MnGaO3 in C2/m was studied in r2SCAN+U+rVV10, where its max. atomic moment equals 3.37 Bohr magnetons, its magnetisation μ_0M equals 0.00 T and its energy advantage of parallel spin alignment over the best alternative arrangement equals -26.1 meV per magnetic atom. Within r2SCAN+rVV10, CsCrICl2 in Pnma is found to have a max. atomic moment of 3.37 Bohr magnetons, a magnetisation μ_0M of 0.00 T and an energy advantage of parallel spin alignment over the best alternative arrangement of -60 meV per magnetic atom. CsFeF6 in R-3 was studied in r2SCAN+U (remark: the magnetic order is undecided), where its max. atomic moment equals 2.51 Bohr magnetons, its magnetisation μ_0M equals 0.00 T and its energy advantage of parallel spin alignment over the best alternative arrangement equals 0.0 meV per magnetic atom. In experiments on Mn3O4 (body-centred tetragonal, I41/amd), the saturation magnetisation is 0.274 T (0 K). In experiments on Mn3O4 (hausmannite, I41/amd), the ordered moment is 3.64 μB (for Mn, 4.7 K, octahedral B site). manganese(II,III) oxide in Cmcm was studied in DFT (r2SCAN), where its max. atomic moment equals 4.09 Bohr magnetons, its magnetisation μ_0M equals 0.00 T, its abs((N_↑ − N_↓)/(N_↑ + N_↓)) at E_F equals 0.0 % and its energy advantage of parallel spin alignment over the best alternative arrangement equals -41 meV per magnetic atom.